{"compound": "O2 adsorbed on the (100) facet of NiAl with Al as the terminating layer", "method": "detailed balance with unit sticking on rev-vdW-DF2", "remark": "this method missed its lab check on binding energies; some starts fell apart, so it may be short-lived", "log₁₀ of the desorption rate coefficient in s⁻¹ at 200 °C": -25.1, "log₁₀ of the desorption rate coefficient in s⁻¹ at 300 °C": -18.0, "log₁₀ of the desorption rate coefficient in s⁻¹ at 400 °C": -13.0}